crystal; symmetry; case; observed; method; electron affinity [eV]
SrCaZn2F8; I-4; (001) surface, ending in 2 F over CaZn, from the bulk band edges; -; DFT (r2SCAN); 2.9
defect chalcopyrite CdGa2Te4 (001); I-4, No. 82; terminated by half a plane of Ga, with 2 Te beneath, from the bulk band edges; -; r2SCAN+rVV10; 3.7
LiGeTaO5 (11-2); C2/c, No. 15; O-terminated, with O and Li beneath, from the bulk band edges; -; DFT (r2SCAN); 3.6
AgMg2AlSe4 (001); I-42m, No. 121; terminated by half a plane of Mg, with 2 Se beneath, from the bulk band edges; -; r2SCAN+rVV10; 4.7
Gd2W4O15 (011); P2_1/c, No. 14; O-terminated, with 2 O beneath, from the bulk band edges; -; DFT (r2SCAN); 3.8
MgSiP2 (010); Pna2_1, No. 33; P-terminated, with MgSi beneath, from the bulk band edges; -; DFT (r2SCAN); 3.4
InCrO4F (001); C2/m, No. 12; F-terminated, with InO2 beneath, from the bulk band edges; -; DFT (r2SCAN); 6.9
SrCu2O4 (101); I4_1/a, No. 88; terminated by half a plane of Cu, with Sr beneath, from the bulk band edges; -; DFT (r2SCAN); 3.4
Ag2ZnGeTe4; I-4; (112) surface, ending in half a plane of Te over Ag2ZnGe, from the bulk band edges; -; hybrid DFT (HSE06); 5.2
BaAl2O4 (101); P2_12_12_1, No. 19; O-terminated, with 2 Al beneath, from the bulk band edges; -; DFT (r2SCAN); 2.2
MgCr3O9 (11-2); Cc, No. 9; terminated by half a plane of O, with MgO and CrO beneath, from the bulk band edges; -; r2SCAN+U; 5.4
SrCrP2O7; P21/c; (011) surface, ending in Sr over half a plane of O, Cr and O, from the bulk band edges; -; r2SCAN+U; 1.1
MgMo2O7 (11-2); P2_1/c, No. 14; terminated by O (out of 3 O), with O (out of MoO2), half a plane of O, O, MoO (out of MoO2), MoO, 2 O (out of 3 O) and MgO beneath, from the bulk band edges; -; DFT (r2SCAN); 5.2
Zn2FeAl3O8; R-3m; (01-12) surface, ending in half a plane of Al2O4 over Zn, from the bulk band edges; -; hybrid DFT (HSE06); 3.7
thortveitite-type Mg2As2O7 (010); -; Mg-terminated, with 2 O beneath, from the bulk band edges; -; DFT (r2SCAN); 3.4
Lu2ZnO4; C2/m; (001) surface, ending in O over Lu, from the bulk band edges; -; DFT (r2SCAN); 3.1
KZn(HPO4)(H2PO4)·H2O; P-1; (100) surface, ending in H over O (out of HO2), HO (out of HO2) and HO, from the bulk band edges; -; DFT (r2SCAN); 2.7
MgFeAlO4; P4122; (100) surface, ending in half a plane of Fe over 2 O, from the bulk band edges; -; r2SCAN+U; 3.5
SrSeO3 (010); P2_1/m, No. 11; O-terminated, with SrSeO beneath, from the bulk band edges; -; DFT (r2SCAN); 2.5
AgInP2O7 (001); P2_1/c, No. 14; terminated by half a plane of In, with Ag, O, 2 O, 2 O, O, O, P, P, P, P, O, O, 2 O, 2 O, O, Ag, 2 In and Ag beneath, from the bulk band edges; -; hybrid DFT (HSE06); 4.2
double perovskite Sr2YOsO6 (10-1); -; O-terminated, with O and O beneath, from the bulk band edges; -; DFT (r2SCAN); 3.5
3R-LaCuO2 (02-21); -; terminated by half a plane of La, with O beneath, from the bulk band edges; -; DFT (r2SCAN); 0.7
Ba3Y(BO3)3; R-3; (31-42) surface, ending in Ba (out of Ba3B3O4) over O, half a plane of O, half a plane of O, Ba2B3O4 (out of Ba3B3O4) and O, from the bulk band edges; -; DFT (r2SCAN); -0.5
In2Se3 (10-10); P-3m1, No. 164; terminated by Se (out of InSe), with In (out of InSe) and Se beneath, from the bulk band edges; In2Se3 (α): electron affinity 3.6 eV (nanostructure, 57 nm thick nanosheet); r2SCAN+rVV10; 5.9
SrSnSiO5 (100); C2/c, No. 15; O-terminated, with O and SrSnSiO beneath, from the bulk band edges; -; DFT (r2SCAN); 2.9
stannite-type Cu2HgSiTe4 (110); -; HgSiTe2-terminated, with Te beneath, from the bulk band edges; -; hybrid DFT (HSE06); 4.3
pyrite-type GeN2 (210); -; terminated by half a plane of N, with half a plane of Ge, half a plane of N and N beneath, from the bulk band edges; -; hybrid DFT (HSE06); 2.4
LaAgO2 (10-10); P6_3/mmc, No. 194; AgO2-terminated, with 2 La beneath, from the bulk band edges; -; DFT (r2SCAN); 2.2
BaTi4(PO4)6 (10-11); R-3, No. 148; O-terminated, with O, PO2 and Ti beneath, from the bulk band edges; -; DFT (r2SCAN); 6.9
CaCuO2 (111); Cmmm, No. 65; terminated by half a plane of O, with O and CaCu beneath, from the bulk band edges; -; DFT (r2SCAN); 4.2
KNaMoO2F4; P4/nmm; (001) surface, ending in O over Na, from the bulk band edges; -; DFT (r2SCAN); 6.1
Sb2Se3; R-3c; (0001) surface, ending in Sb over 3 Se, from the bulk band edges; Sb2Se3 (Pnma): electron affinity 4.15 eV; hybrid DFT (HSE06); 3.6